formula & space group & system & theory & average DOS within approximately ±0.4 eV of the Fermi level [states/eV per atom] \\
\hline
tetragonal Zr$_{2}$AgAl$_{2}$ & P4/mbm, #127 & V$_\text{Zr}^{0}$, periodic cell with 40 atoms & DFT-r2SCAN & 0.511 \\